Calculated properties

## CrB-type scandium monosilicide (Cmcm, orthorhombic)
r2SCAN results
ρ: 3.35 g/cm^3
energy above the lowest-energy combination of other phases: -78 meV per atom
E_coh per atom: 5.22 eV per atom
total DOS at the Fermi energy: 0.49 per eV per atom
experiment: density = 3.363 g/cm³ (X-ray)

## orthorhombic BeAlCrSe4 (Imma, orthorhombic)
r2SCAN results
ρ: 4.94 g/cm^3
energy above the lowest-energy combination of other phases: 46 meV per atom
E_coh per atom: 3.90 eV per atom

## tetragonal Mg2RhIrIn2 (P4_2/nnm, tetragonal)
LDA results
ρ: 8.13 g/cm^3
energy above the lowest-energy combination of other phases: -5 meV per atom
total DOS at the Fermi energy: 0.30 per eV per atom

## triclinic ScCm7Mo6O30 (P1, triclinic)
r²SCAN+U results
ρ: 8.37 g/cm^3
energy above the lowest-energy combination of other phases: 52 meV per atom

## orthorhombic ZnAlGeN3 (C222_1, orthorhombic)
r2SCAN results
ρ: 5.20 g/cm^3
energy above the lowest-energy combination of other phases: 16 meV per atom
E_coh per atom: 4.62 eV per atom

## trigonal Ti4Ag9C3 (P-3m1, trigonal)
r2SCAN results
ρ: 8.29 g/cm^3
energy above the lowest-energy combination of other phases: 35 meV per atom
E_coh per atom: 4.59 eV per atom
total DOS at the Fermi energy: 0.29 per eV per atom

## rhombohedral ordered In0.5Ga0.5O (R-3m, rhombohedral)
r2SCAN results
ρ: 7.10 g/cm^3
energy above the lowest-energy combination of other phases: 46 meV per atom
E_coh per atom: 4.34 eV per atom
total DOS at the Fermi energy: 0.02 per eV per atom

## PrAs (Fm-3m)
r²SCAN+rVV10 results
ρ: 6.42 g/cm^3
energy above the lowest-energy combination of other phases: -269 meV per atom
total DOS at the Fermi energy: 0.09 per eV per atom
experiment: density = 6.606 g/cm³ (NaCl type)

## AsTe2 (P21/c)
r²SCAN+D4 results
ρ: 5.76 g/cm^3
energy above the lowest-energy combination of other phases: 26 meV per atom

## ZrTi2O3 (P-62m)
r²SCAN+U results
ρ: 5.79 g/cm^3
energy above the lowest-energy combination of other phases: 77 meV per atom
total DOS at the Fermi energy: 0.06 per eV per atom

## rhombohedral Y14Cu2P6S7 (R-3m, rhombohedral)
r2SCAN results
ρ: 4.70 g/cm^3
energy above the lowest-energy combination of other phases: 7 meV per atom
E_coh per atom: 5.62 eV per atom
total DOS at the Fermi energy: 0.40 per eV per atom

## monoclinic Li3B4C4 (P2/m, monoclinic)
r2SCAN results
ρ: 2.05 g/cm^3
energy above the lowest-energy combination of other phases: 96 meV per atom
E_coh per atom: 5.74 eV per atom
total DOS at the Fermi energy: 0.21 per eV per atom

## Ag2GaVO2(AsO4)2 (Pna21)
r²SCAN+rVV10 results
ρ: 5.22 g/cm^3
energy above the lowest-energy combination of other phases: 18 meV per atom
E_coh per atom: 4.59 eV per atom

## monoclinic Cu2NiO4 (C2/c, monoclinic)
r²SCAN+U results
ρ: 6.11 g/cm^3
energy above the lowest-energy combination of other phases: 143 meV per atom

## orthorhombic RbCu2VTe4 (Ama2, orthorhombic)
r²SCAN+rVV10 results
ρ: 5.43 g/cm^3
energy above the lowest-energy combination of other phases: 13 meV per atom
E_coh per atom: 3.51 eV per atom

## tetragonal CoNiBe6 (P4/mmm, tetragonal)
r2SCAN results
ρ: 4.28 g/cm^3
energy above the lowest-energy combination of other phases: 61 meV per atom
E_coh per atom: 4.22 eV per atom
total DOS at the Fermi energy: 0.29 per eV per atom